CrSbF6 (space group R-3) | PBEsol+SOC | largest spin moment on one atom 2.799 μB | largest orbital moment on one atom, in size 0.043 μB
AlAsTe2 (space group R3m) | DFT (PBEsol) | elastic Debye temperature 215.1 K
Zr3PtCu2Al3 (space group No. 189) | MACE-MPA-0 (machine-learned potential) (remark: without LO-TO splitting) | highest zone-center phonon 298 cm-1
Na2Li2BaP2 (space group No. 166) | SG4 | electron effective mass 0.37 m_e
Ba3SrTa2O9 (space group P-3m1) | vdW-DF | formation energy -3.4 eV/atom
CsLiCdO2 (space group P3m1) | DFT (r2SCAN) | density 5.537 g/cm³ | mean distance to the nearest neighbour 2.342 Å | lattice constant a 3.650 Å | lattice constant c 7.389 Å | mean distance from the Cs site to its 9 nearest neighbours 3.134 Å
CsAgPo (space group No. 129), +3% biaxial strain in the (001) plane, other dimensions held | CAM-B3LYP+SOC | calculated smallest direct gap 2.364 eV | energy relative to the unstrained cell 7.596 meV/atom | mean in-plane stress, positive in tension 0.960 GPa
HfNbSe4 (space group No. 10) | r2SCAN+D3(BJ) (remark: without LO-TO splitting) | highest zone-center phonon 273 cm-1
Y2In2S (space group No. 166) | hybrid DFT (HSE06) | formation energy -1.0 eV/atom
Ta3NbCr8 (space group No. 115) | DFT (PBEsol) | formation energy -0.1 eV/atom
Ta7NbPt2 (space group No. 38) | DFT (r2SCAN) | mean distance from Ta to its 14 nearest neighbours 3.036 Å
LiCdP (space group No. 166) | PET-OMAD-S+D3(BJ) (machine-learned potential) (remark: without LO-TO splitting) | highest zone-center phonon 391 cm-1
RuO2 (space group P42/mnm), -1.5% biaxial strain in the (110) plane | DFT (PBEsol) | lowest optical phonon at the zone centre (negative if imaginary) 159.0 cm⁻¹
CsK2BiF6 (space group R3), at 1.5 GPa | r2SCAN+D3(BJ) | mean electronic relative permittivity 2.235 | long-wavelength refractive index (mean over directions) 1.495 | birefringence (extraordinary less ordinary index) -0.024
SnGe8Pb3 (space group No. 25) | DFT (r2SCAN) (remark: without LO-TO splitting) | highest zone-center phonon 254 cm-1
Ta3Ru2In3 (space group No. 189) | hybrid DFT (HSE06) | density of states within about 0.2 eV of the Fermi level 0.296 states/eV per atom
Hg3Zn4Te7 (space group No. 119) | Stillinger-Weber (force field) | elastic constant C44 18.68 GPa | Poisson's ratio (Hill average) 0.340 | longitudinal speed of sound in a polycrystal 3.215 km/s | transverse speed of sound in a polycrystal 1.584 km/s | elastic Debye temperature 169.4 K
rock-salt barium oxide | GW (G0W0@HSE06) | calculated band gap 3.7 eV [measured: band gap 3.98 eV (NaCl structure, 2 K, direct, at X)]
CdAlSbSe (space group R3m), -2% biaxial strain in the (0001) plane | DFT (PBEsol) | energy relative to the unstrained cell 7.347 meV/atom | mean in-plane stress, positive in tension -2.109 GPa
LaLuNSeF (space group No. 12) | DFT (r2SCAN) (remark: doubtful) | electron effective mass 0.73 m_e
CsIn2ClBr2 (space group I4/mmm) | DFT (r2SCAN) | calculated smallest direct gap 2.333 eV
GaAlTe3 (space group No. 9) | DFT (PBEsol) (remark: doubtful) | mean electronic relative permittivity 10.14 | long-wavelength refractive index (mean over directions) 3.184
KLuO2 (space group No. 194) | MACE-MPA-0 (machine-learned potential) (remark: without LO-TO splitting) | highest zone-center phonon 518 cm-1
RuAl3 (space group No. 223) | DFT (PBEsol) | bulk modulus 152 GPa
Na5CuO4 (space group No. 12) | DFT (PBEsol) | bulk modulus 56 GPa
Zr2Sn (space group No. 139) | DFT (PBEsol) | elastic constant C13 82.93 GPa | elastic constant C33 141.1 GPa | elastic constant C44 73.45 GPa | Drude plasma energy (mean over directions) 2.962 eV | Drude plasma energy (in the basal plane) 2.581 eV | Drude plasma energy (along c) 3.604 eV
BaAlGa2Si (space group No. 107) | PET-MAD-S 1.6 (machine-learned potential) | elastic constant C44 44.85 GPa | highest zone-centre vibration of the computed cell 338.2 cm⁻¹ | energy of mixing from BaGa3Si and BaAl3Si in the I4mm structure 6.305 meV/atom | Poisson's ratio (Hill average) 0.269 | longitudinal speed of sound in a polycrystal 4.374 km/s | transverse speed of sound in a polycrystal 2.459 km/s
Ga4NP2As (space group No. 121), +5.4% shear strain between [110] and [001] | DFT (r2SCAN) | lowest optical phonon at the zone centre (negative if imaginary) 107.8 cm⁻¹
K2CrH5 (space group No. 123) | DFT (PBEsol) | formation energy -0.1 eV/atom
laitakarite (Bi4Se2S), at 4.5 GPa | r2SCAN+D3(BJ) | change in volume -8.961 %
D022 tantalum trialuminide, +2% biaxial strain in the (001) plane | BEEF-vdW | density of states within about 0.2 eV of the Fermi level 0.181 states/eV per atom | mean Fermi velocity 3.068 10⁵ m/s | energy relative to the unstrained cell 12.08 meV/atom | mean in-plane stress, positive in tension 5.884 GPa
Ag2HgGeTe4 (space group No. 121), +1% biaxial strain in the (100) plane | optPBE-vdW | energy relative to the unstrained cell 0.659 meV/atom | mean in-plane stress, positive in tension 0.328 GPa